DFT results

DFT-r2SCAN run on Mo (bcc) sigma-5 (210)[001] symmetric tilt boundary containing N, one solute atom per 0.89 nm² (remark: this method missed its lab check) finished: segregation energy from an interstitial site in bulk Mo (negative if bound) (most stable site) = -2.26 eV